Relaxed structures from a DFT study of P on Se's site in free-standing monolayer 2H-WSe2

They can include metastable forms and reference structures, such as a clean host or a free molecule. Learned potentials proposed many of the starting structures, and made any amorphous part.

A slab (PSe71W36, charge +1, net moment 2 μB), relaxed in HSE06:
108
Lattice="19.7233 0 0 -9.8616 17.0809 0 0 0 19" pbc="T T F"
Se 0.003 1.9 7.811
Se 3.304 1.885 7.843
Se 16.418 1.887 7.841
Se -1.641 4.761 7.846
Se 1.64 4.766 7.845
Se -8.203 16.125 7.844
Se 8.201 16.12 7.84
Se 6.579 1.897 7.86
Se 9.864 1.899 7.862
Se 13.143 1.894 7.859
Se 4.934 4.746 7.857
Se 8.22 4.743 7.863
Se 11.503 4.746 7.863
Se 14.794 4.746 7.859
Se -3.29 7.598 7.859
Se 0.002 7.606 7.855
Se 3.29 7.595 7.86
Se 6.574 7.592 7.863
Se 9.864 7.594 7.864
Se 13.149 7.59 7.863
Se -4.929 10.439 7.863
Se -1.643 10.439 7.862
Se 1.642 10.442 7.861
Se 4.932 10.439 7.862
Se 8.219 10.436 7.862
Se 11.504 10.439 7.863
Se -6.569 13.278 7.858
Se -3.285 13.283 7.861
Se 0.002 13.286 7.862
Se 3.284 13.281 7.861
Se 6.568 13.28 7.858
Se 9.864 13.287 7.859
Se -4.918 16.126 7.854
Se -1.639 16.128 7.861
Se 1.638 16.131 7.86
Se 4.923 16.127 7.856
W 9.86 0.002 9.525
W 4.93 2.845 9.516
W 8.219 2.844 9.525
W 11.508 2.848 9.525
W 14.789 2.843 9.516
W 18.072 2.843 9.496
W 1.654 2.852 9.497
W -3.282 5.699 9.517
W -0.001 5.709 9.514
W 3.286 5.693 9.516
W 6.576 5.693 9.524
W 9.86 5.696 9.526
W 13.149 5.69 9.524
W -4.932 8.543 9.526
W -1.644 8.54 9.523
W 1.646 8.545 9.523
W 4.93 8.543 9.525
W 8.218 8.538 9.526
W 11.508 8.542 9.526
W -6.573 11.385 9.525
W -3.284 11.388 9.526
W -0.001 11.39 9.526
W 3.287 11.384 9.525
W 6.577 11.387 9.525
W 9.859 11.391 9.524
W -8.209 14.236 9.516
W -4.93 14.233 9.522
W -1.642 14.231 9.525
W 1.646 14.235 9.525
W 4.926 14.232 9.522
W 8.212 14.232 9.515
W -6.564 17.073 9.513
W -3.281 17.079 9.522
W 3.282 17.077 9.522
W 6.572 17.078 9.511
W 9.856 17.076 9.495
P 0.005 1.901 10.913
Se 3.284 1.889 11.173
Se 6.571 1.897 11.184
Se 9.864 1.899 11.188
Se 13.15 1.894 11.184
Se 16.439 1.891 11.174
Se -1.634 4.74 11.171
Se 1.634 4.746 11.172
Se 4.928 4.742 11.182
Se 8.217 4.743 11.188
Se 11.505 4.745 11.188
Se 14.799 4.742 11.181
Se -3.287 7.592 11.186
Se 0.002 7.598 11.185
Se 3.287 7.589 11.185
Se 6.572 7.591 11.188
Se 9.864 7.594 11.189
Se 13.15 7.588 11.188
Se -4.929 10.439 11.189
Se -1.642 10.437 11.188
Se 1.642 10.44 11.188
Se 4.933 10.439 11.188
Se 8.219 10.438 11.188
Se 11.503 10.442 11.188
Se -6.573 13.285 11.186
Se -3.288 13.286 11.188
Se 0.002 13.287 11.189
Se 3.287 13.283 11.188
Se 6.572 13.287 11.185
Se 9.863 13.294 11.179
Se -8.218 16.142 11.17
Se -4.926 16.131 11.184
Se -1.642 16.13 11.188
Se 1.641 16.132 11.188
Se 4.931 16.132 11.181
Se 8.216 16.136 11.172
